[TM] ZrFeZn4 (space group F-43m, No. 216), neutral missing Zr atom (V_Zr), 24-atom host supercell (remark: doubtful: the cell isn't fully relaxed): net spin moment of the cell = 4.334 μB, largest spin moment on one atom = 2.013 μB
[optPBE-vdW] Rh2AgGa2 (space group P4/mbm, No. 127): density of states within about 0.2 eV of the Fermi level = 0.373 states/eV per atom
[MS-B86bl] InGa2N2As (space group Imm2), (100) surface, 6.9 Å film: density of states within about 0.2 eV of the Fermi level = 0.050 states/eV per atom
[r²SCAN] Sc3In2Al2N7 (space group R-3m), Zn substituting for In, 16.7% Zn (remark: doubtful): largest spin moment on one atom = 0.060 μB
[r²SCAN+SOC] HfIrAl2 (space group Cmcm), (010) surface, 4.8 Å film: density of states within about 0.2 eV of the Fermi level = 0.847 states/eV per atom
[HSE] Nb3C (space group Pmmn): calculated band gap = 0.00 eV
[HSE] Ta5Co(100) (space group C2/m, No. 12), film thickness 9.6 Å (remark: doubtful): work function = 4.08 eV
[DFT-LDA] Cs2NaTiF6(110) (space group Fm-3m, No. 225), film thickness 9.3 Å: largest spin moment on one atom = 0.958 μB
[r²SCAN] CdI2, neutral missing Cd atom (V_Cd) in a sheet, 36-atom supercell, I-rich conditions: defect formation energy = 1.42 eV
[GGA-PBEsol] Ti4CoAl3 (space group Cm, No. 8): density of states within about 0.4 eV of the Fermi level = 0.957 states/eV per atom
[DFT-LDA] Ag3Cu2(110) (space group P4mm, No. 99), film thickness 6.1 Å: calculated band gap = 0.00 eV
[r²SCAN+SOC] HfNb5C3N3 (space group P3m1, No. 156), substitutional Pb impurity at the Hf site (Pb_Hf), 1 in every 4 substituted: density of states within about 0.4 eV of the Fermi level = 0.319 states/eV per atom